| compound | case | method | remark | dissociation energy at 0 K [eV] |
|---|---|---|---|---|
| unimolecular decomposition of the free GeHCl cation to H + GeCl⁺ | - | ωB97M-V//ωB97X-D3(BJ) | not checked against measurements | 0.71 |
| gas-phase dissociation ScMe2⁻ → ScMe + CH3⁻ | - | ωB97M-V//ωB97X-D3(BJ) | not checked against measurements; spin-contaminated | 3.21 |
| the gas-phase dissociation iPr⁺ → CH3CH + CH3⁺ | parent molecule: isopropyl radical | ωB97M-V//ωB97X-D3(BJ) | not checked against measurements; a ground state's spin is unsure | 6.72 |
| gas-phase dissociation Hf(OMe)4(OH2)⁻ → Hf(OMe)4⁻ + H2O | - | ωB97M-V//ωB97X-D3(BJ) | not checked against measurements; more diffuse functions might bind the anion more; the ion is at best metastable | 1.03 |
| the gas-phase dissociation WO2I⁺ → WO2 + I⁺ | - | ωB97M-V//ωB97X-D3(BJ) | not checked against measurements; includes a large, rough spin-orbit shift; spin-contaminated | 4.43 |
| the gas-phase dissociation TiCl3(NHMe)⁺ → TiCl2(NHMe) + Cl⁺ | - | ωB97M-V//ωB97X-D3(BJ) | not checked against measurements; the ion is at best metastable | 7.70 |
| unimolecular decomposition of the free SiOCl cation to O + SiCl⁺ | - | ωB97M-V//ωB97X-D3(BJ) | not checked against measurements | 3.40 |
| gas-phase dissociation GaH2(NHMe)⁺ → GaH(NHMe)⁺ + H | - | ωB97M-V//ωB97X-D3(BJ) | not checked against measurements | 1.73 |